transition-state theory on HSE06-D3(BJ)//r²SCAN+rVV10 with a ωB97M-V cluster correction run on silicon (100) surface in the 2×1 reconstruction with one hydrogen atom at each end of every dimer, etch step (*Si)2(*SiH)SiF + HF(g) + H2O(g) → (*Si)2SiF2 + *SiH2 + H2O(g) (HF breaking the Si-Si dimer bond, with H2O as the proton's relay; biaxially strained by -2%), cell area 1.14 nm² (remark: r2SCAN+rVV10 missed its lab check on barriers) finished: base-10 logarithm of the first-order rate constant in s⁻¹ for reaction of the adsorbed reactant at 25 °C = -7.3, base-10 logarithm of the first-order rate constant in s⁻¹ for reaction of the adsorbed reactant at 250 °C = 0.5, base-10 logarithm of the first-order rate constant in s⁻¹ for reaction of the adsorbed reactant at 600 °C = 4.6